Computed values

With HSE06-D3(BJ)//r2SCAN+rVV10, we obtain for the etch step (*Si)GeCl3 + H(g) → *Si• + GeHCl3(g) (H• breaking the last Ge-Si back bond, from the Ge side; once the site has reacted with 2 Cl2) on (100)-oriented Si0.5Ge0.5 with a 2×1 surface whose dimer atoms each carry one Cl (at a site with one Ge that starts bonded to Cl at 2.18, Cl at 2.18, Cl at 2.20, Cl at 2.77 and Si at 2.53 Å, whose 2.53 Å bond breaks, 1.22 nm² cell) (remark: not checked against measurements; includes the strain of a crowded layer; one random arrangement of the alloy) a binding energy of the reactant to the surface (negative if bound) of -0.02 eV and an E(separated products) − E(separated reactants) at the best site found of -3.11 eV. With HSE06-D3(BJ)//r2SCAN+rVV10 with a CCSD(T) cluster correction, we obtain for the etch step (*Ge)(*GeH)2Ge• + CH3Cl(g) → (*Ge)(*GeH)2GeCl + CH3(g) (the dangling bond taking Cl from CH3Cl) on hydrogen-terminated germanium (110) with one Ge-H bond per top-layer atom (simulation box with 1.36 nm² in-plane area) (remark: not checked against measurements) a binding energy of the reactant to the surface (negative if bound) of -0.23 eV, an overall reaction energy (isolated reactants to isolated products) of -0.11 eV, a ΔE (separated reactants → adsorbed products) of -0.26 eV and an E_des of the gaseous product of 0.14 eV. Calculations on the reaction O-H* + Ta(NtBu)(NMe2)3 → O-Ta(NtBu)(NMe2)2* + HNMe2 (first ligand exchange) on SiO2(101) (α-cristobalite, 4.9 single silanols/nm²) (simulation box cross-sectional area: 1.63 nm2) with rev-vdW-DF2//r2SCAN+rVV10 (remark: not checked against measurements) yield an initial-state adsorption energy ΔE_ads (negative if energetically favourable) of -1.08 eV, an overall reaction energy ΔE (isolated reactants → isolated products) of -1.28 eV, a reaction energy at the best site found, after byproduct desorption and relative to the separated reactants of -1.49 eV, an energy of the adsorbed products relative to the separated reactants, prior to desorption of -2.16 eV and a ΔE_des (gaseous product) of 0.88 eV. Calculations on the etch step CF4(g) → CF3 (on 1 Ru) + F (on 1 Ru), where the CF3 is held only through its F, with no bond from its C to the surface (CF4 breaking its C-F bond) on bare RuO2(110) surface (periodic surface cell, 1.18 nm² in area) with RPBE//r2SCAN+rVV10 (remark: not checked against measurements; its electronic state is in doubt; r2SCAN+rVV10's magnetism here may be an artefact) yield an initial-state adsorption energy E_ads (negative values indicate binding) of 0.30 eV. Calculations on the reaction AsH2C(CH3)3(g) → AsHC(CH3)3* + H* (dissociative adsorption; AsHC(CH3)3 goes to the In atom and H to the P atom) at two bonded surface atoms (bare In and bare P) on (111)A-oriented InP with a clean 2×2 surface (slab model with a 1.80 nm² lateral cell) with ωB97M-V//r2SCAN+rVV10 (remark: not checked against measurements) yield a binding energy before reaction (negative if bound) of -0.74 eV and a reaction energy from separated reactants to product of -0.99 eV. Calculations on the etch step (*Si)2(*SiCl)SiCl + Cl(g) → (*Si)(*SiCl)SiCl2 + *Si (Cl• breaking the Si-Si back bond; doped with P; P in place of a subsurface Si, two bonds from the site) on Si(100)-(2×1), with one Cl on each dimer atom (1.18 nm² cell) with RPBE//r2SCAN+rVV10 (remark: not checked against measurements; the radical is already chemically bound; without the halogen atom's spin-orbit coupling) yield an initial-state adsorption energy E_ads (negative values indicate binding) of -1.93 eV. Calculations on the etch step (*NH)2(*O)SiF + HF(g) → (*NH)(*O)SiF2 + *NH2 (HF breaking the Si-N back bond, with a neighbouring group of the surface as the proton's relay) on amorphous Si2N2O with 1.7 NH2, 3.4 OH and 3.4 NH per nm² (at a site where one Si atom starts bonded to F at 1.59, O at 1.64, N at 1.69, N at 1.71 Å, 1.18 nm² cell) with HSE06-D3(BJ)//r2SCAN+rVV10 (remark: not checked against measurements; one patch of a glass that a learned potential made; one site of one small amorphous model; the surface is metastable, as it has a lower form) yield an initial-state adsorption energy E_ads (negative values indicate binding) of -0.89 eV. Calculations on the reaction AlMe3 → AlMe2* + Me* (dissociative adsorption) on pristine Al(111) surface (slab model with a 1.10 nm² lateral cell) with r2SCAN+rVV10 (remark: not checked against measurements) yield a binding energy before reaction (negative if bound) of -0.68 eV and a reaction energy from separated reactants to product of -0.49 eV. With rev-vdW-DF2//r2SCAN+rVV10, we obtain for the etch step *Mg + *OH + HF(g) → *Mg-F + H2O(g) (HF turning OH into H2O) on hydroxylated MgO(111) with 13.1 μ-OH per nm² (simulation box with 0.91 nm² in-plane area) (remark: not checked against measurements) a binding energy of the reactant to the surface (negative if bound) of -0.85 eV, an overall reaction energy (isolated reactants to isolated products) of -0.92 eV, a ΔE (separated reactants → adsorbed products) of -1.49 eV and an E_des of the gaseous product of 0.57 eV. Calculations on the etch step SF6(g) → 2 F (each on 1 Ti) + SF4 (on 1 Ti), where the SF4 is held only through its F, with no bond from its S to the surface (SF6 breaking its S-F bond) on bare TiC(100) surface (periodic surface cell, 1.21 nm² in area) with rev-vdW-DF2//r2SCAN+rVV10 (remark: not checked against measurements) yield an initial-state adsorption energy E_ads (negative values indicate binding) of -0.21 eV and a reaction energy relative to the separated reactants of -3.03 eV. With ωB97M-V//r2SCAN+rVV10, we obtain for the ligand transfer Cl* + HI → I* + HCl, which hands I to a top Hf atom (originally bonded to 4 O and 3 Cl) on chlorinated monoclinic HfO2(-111), with 9.2 Cl per nm² (1.31 nm² cell) (remark: not checked against measurements; includes the strain of a crowded layer) an initial-state adsorption energy E_ads (negative values indicate binding) of -0.27 eV and an energy of reaction from isolated reactants to desorbed products, with the surface in its most stable structure found of 0.26 eV. Calculations on the ligand transfer F* + AlH(CH3)2 → H* + AlF(CH3)2, which hands H to a top Al atom (originally bonded to 6 F) on 6-coordinate surface site on α-AlF3(01-12) (periodic surface cell, 1.92 nm² in area) with HSE06-D3(BJ)//r2SCAN+rVV10 (remark: not checked against measurements) yield an initial-state adsorption energy E_ads (negative values indicate binding) of -2.47 eV, an overall reaction energy, separated reactants to separated products of -0.02 eV, a ΔE_rxn (separated reactants → adsorbed products, before desorption) of -2.75 eV and an E_des(product) of 2.74 eV.